Computed values

Q: What does PBE0-D3(BJ) give for gaseous ZrCp2(OtBu)2?
A: The dipole moment is 0.34 D, the HOMO energy is -6.09 eV, the calculated HOMO-LUMO gap is 5.81 eV, the zero-point energy is 1101.4 kJ/mol, the standard entropy at 298 K is 681 J/(mol K) and the harmonic wavenumber of the strongest infrared band is 1061 cm-1.

Q: What does ωB97M-V//ωB97X-D3(BJ) give for gaseous YOF (name: fluorooxoyttrium) (remark: not checked against measurements)?
A: The vertical ionization energy is 9.02 eV, the adiabatic ionization energy is 8.44 eV, the vertical electron affinity is 1.06 eV, the adiabatic electron affinity is 1.12 eV and the anion vertical detachment energy is 1.19 eV.

Q: What does RPBE//r2SCAN+rVV10 give for the reaction Si2H6(g) → Si2H5* + H* (dissociative adsorption) at the two atoms of one dimer (bare Ge and bare Ge) on otherwise H-terminated Ge(001)-(2×1) (2.56 nm² slab cell) (remark: r2SCAN+rVV10 missed its lab check on barriers)?
A: The activation barrier (from the adsorbed state) is 0.40 eV, the transition-state energy (relative to the separated reactants) is 0.67 eV, the reverse barrier is 1.57 eV and the overall barrier (largest rise from any state to a later one) is 0.67 eV.

Q: What does r2SCAN+rVV10//rev-vdW-DF2 give for the reaction SiHOC(CH3)(CHC(CH3)(O))* → SiOC(CH3)(CHC(CH3)(O))* + H* on Ni/Si-terminated NiSi(010) (axes b < a < c) (remark: not checked against measurements)?
A: The reaction energy (each species adsorbed separately) is -0.28 eV.

Q: What does LAK on r2SCAN geometries give for a Ga atom (neighbours O at 1.83, 1.86 and 1.86 Å; H at 1.63 Å; nearest metal Zn at 2.90 Å; 1.63 Å from the defect) at an O vacancy holding one H (charge +1; as H on metal; the missing O was bonded to 2 In, 1 Ga and 1 Zn; nearest metals Ga at 1.8 Å, In at 2.2 Å, In at 2.3 Å, Zn at 2.4 Å and In at 3.6 Å) in a-InGaZnO4 (cooling rate 270 K/ps) (remark: such values missed their lab check; a learned potential made the glass)?
A: The quadrupole coupling C_Q of ⁷¹Ga is 14.8 MHz and the field-gradient asymmetry η is 0.58.

Q: What does LDA give for Pca2₁ HfO2 with 12.5% La on cation sites, compensated by vacancies on 3.12% of O sites (fully relaxed Hf28La4O62 supercell, one special quasi-random structure) (remark: not checked against measurements; the polar phase is strongly distorted)?
A: The mean optical permittivity is 5.09.

Q: What does ωB97M-V//PBE0-D3(BJ) give for gaseous Pd(allyl)(hfac) (hfac: hexafluoroacetylacetonato)?
A: The ground-state spin multiplicity is 1.

Task: estimate the r2SCAN+rVV10 result for the reaction WF6 → WF5* + F* at a full inhibitor layer of (dimethylamino)trimethylsilane (bound by SiMe3(NMe2) + H* → SiC3H9* + C2H7N; 2.8 per nm²), less one molecule per cell, on amorphous SiO2 surface bearing 4.1 OH groups per nm² (lateral cell area: 1.45 nm²) (remark: an unconfirmed saddle; one patch of a glass that a learned potential made; the slab has a lower form).
Answer: Bader charge of the reacting Si atom at the transition state 3.36 e, Bader charge of the reacting O atom at the transition state -1.40 e, Bader charge of the reacting W atom at the transition state 3.43 e and Bader charge of the reacting F atom at the transition state -0.83 e

Q: What does r2SCAN+rVV10//rev-vdW-DF2 give for the reaction Ru(cod)(CO)3* → Ru(cod)(CO)2* + CO* on Ru(0001) (cod: 1,5-cyclooctadiene) (remark: this method puts whole depositions too far uphill; a ligand is bound by another atom than usual)?
A: The reaction energy (each species adsorbed separately) is -0.41 eV.

Q: What does r2SCAN ΔSCF on r2SCAN+rVV10 geometries give for an O atom (in C2F3O2; bonded to C) of reacted CF3COOH (split into C2F3O2 (on Si) and H (on N)) on a-Si3N4 surface at coverages of 4.3 nm⁻² for NH2 and 4.3 nm⁻² for NH (surface concentration Γ = 0.86 nm⁻²) (remark: not checked against measurements; one small patch, and a learned potential made the glass; the surface is metastable, as it has a lower form; other products may be lower)?
A: The initial-state part of the O 1s shift (relative to O bonded to C in gaseous CF3COOH) is -0.89 eV.

Q: What does PBE0-D3(BJ)/SMD//B3LYP-D4 give for the aqueous cleavage of the Si-N bond of Si(NH2)3-NHSi(OH)3 (a cluster model of silicon nitride) by acid hydrolysis with H3O⁺ (3 further explicit waters, etchant at 1 mol/L, associative path) (remark: this method missed its lab check; probably overstates the barrier, as another protonated group would leave first; ωB97M-V's Si-N barriers are far below those from measured etch rates)?
A: The Gibbs energy barrier at 25 °C (largest rise from the reactants or any minimum reached first) is 62.2 kJ/mol and the log10 of the Eyring rate per bond in s⁻¹ (25 °C, 1 mol/L of etchant) is 1.9.

Task: estimate the r2SCAN-D4//ωB97X-D3(BJ) result for the gas-phase dissociative ionization e⁻ + B(OEt)2 → B(OEt) + OEt⁺ (rearranged) + 2 e⁻ (remark: not checked against measurements).
Answer: thermochemical threshold energy at 0 K 10.17 eV

Q: What does optB88-vdW//rev-vdW-DF2 give for adsorbed CH3NH2 on Si-terminated Mo3Si(110) (remark: the same calculation in rev-vdW-DF2 missed its lab check)?
A: The adsorption energy (negative if bound) is -1.30 eV and the formation energy (against CH4(g), NH3(g) and H2(g)) is -0.27 eV.

Task: estimate the RPBE//rev-vdW-DF2 result for the Si-terminated C54-TiSi2(111) surface with adsorbed cyclo[CH(SiH3)CHCHCHCH] (remark: the same calculation in rev-vdW-DF2 missed its lab check; some starts fell apart, so it may be short-lived).
Answer: adsorption energy (negative if bound) 0.35 eV and formation energy (against SiH4(g), CH4(g) and H2(g)) 7.02 eV

Task: estimate the ωB97M-V//ωB97X-D3(BJ) result for the gas-phase dissociative ionization e⁻ + MoH3 → MoH2 + H⁺ + 2 e⁻ (remark: not checked against measurements).
Answer: thermochemical threshold energy at 0 K 15.91 eV

Q: What does harmonic transition-state theory on optB88-vdW//rev-vdW-DF2 give for Al(CH2CHCH2)(C2H5)* dissociation into Al(CH2CHCH2)* and C2H5* on the Al/Ni-terminated NiAl(110) surface (remark: the same calculation in rev-vdW-DF2 missed its lab check on barriers)?
A: The log10 of the forward rate constant in s⁻¹ (200 °C) is 4.5, the log10 of the forward rate constant in s⁻¹ (300 °C) is 6.0, the log10 of the forward rate constant in s⁻¹ (400 °C) is 7.1 and the log10 of the backward rate constant in s⁻¹ (300 °C, per site at unit coverages) is 9.8.

Q: What does r2SCAN ΔSCF on r2SCAN+rVV10 geometries give for a Cl atom (bonded to Si of the surface; one of 2 alike) of intact adsorbed InCl3 on clean Si(100)-p(2×2) surface with asymmetric dimers (surface concentration Γ = 0.85 nm⁻²) (remark: not checked against measurements; partly dissociated, with a bond stretched by over 18%; at best metastable, as a reacted form is lower)?
A: The core-level Cl 2p3/2 binding-energy shift (relative to Cl bonded to In in gaseous InCl3) is -1.77 eV, the initial-state part of the Cl 2p3/2 shift (relative to Cl bonded to In in gaseous InCl3) is 0.28 eV and the final-state (screening) part of the Cl 2p3/2 shift (relative to Cl bonded to In in gaseous InCl3) is -2.05 eV.

Task: estimate the ωB97M-V//ωB97X-D3(BJ) result for the gas-phase dissociative electron attachment e⁻ + OsMe4 → OsMe3⁻ + CH3 (remark: not checked against measurements).
Answer: thermochemical threshold energy at 0 K 2.20 eV

Q: What does harmonic transition-state theory on optB88-vdW//rev-vdW-DF2 give for the reaction RhO(acac)* → RhO* + acac* on Rh(211) (acac: acetylacetonate) (remark: the same calculation in rev-vdW-DF2 missed its lab check on barriers)?
A: The log10 of the forward rate constant in s⁻¹ (200 °C) is 8.6, the log10 of the forward rate constant in s⁻¹ (300 °C) is 9.2, the log10 of the forward rate constant in s⁻¹ (400 °C) is 9.6 and the log10 of the backward rate constant in s⁻¹ (300 °C, per site at unit coverages) is 8.2.

Q: What does r²SCAN give for Ce-doped tetragonal ZrO2 (P42/nmc) with 6.25% of the cation sites substituted (in-plane cell vectors of the polar phase's (111) plane scaled by -1% biaxial strain, own orientation of lowest energy, one special quasi-random Zr30Ce2O64 cell) (remark: not checked against measurements)?
A: The mean optical permittivity is 5.20.

Q: What does PBEsol on HSE06 geometries give for Zr_i in monoclinic zirconium(IV) oxide in P2_1/c, No. 14 (charge +1, spin 1/2, about C1 symmetry, nucleus: Zr with 7 O at 2.13 to 2.44 Å and 2 Zr at 2.57 to 2.76 Å, part of the defect and with the most spin) (remark: not checked against measurements)?
A: The quadrupole coupling eQVzz/h of ⁹¹Zr is -52.4 MHz.

Q: What does scalar-relativistic r2SCAN give for an isolated neutral Ba–Hg atom pair (lowest-lying state found, classical elastic scattering, repulsive part of the interaction, vs. relative kinetic energy) (remark: not checked against measurements)?
A: The momentum-transfer cross section (at 100 eV) is 6.07 Å², the momentum-transfer cross section (at 300 eV) is 3.96 Å², the momentum-transfer cross section (at 1000 eV) is 2.33 Å² and the momentum-transfer cross section (at 3000 eV) is 1.30 Å².

Q: What does r²SCAN give for Heusler Cu2HfAl in Fm-3m (remark: not checked against measurements)?
A: The product ρλ of resistivity and mean free path (constant mean free path) is 11.8 ×10⁻¹⁶ Ω m².

Q: What does r2SCAN+rVV10 give for the reaction H2S(g) → S(surface) + H2(g) on aluminum (111) surface, bare before adsorption, with 3.6 × 10¹⁴ S atoms/cm² adsorbed (lateral cell area of 0.83 nm²) (remark: this method missed its lab check)?
A: The mean reaction energy (from zero up to this coverage) is -1.94 eV.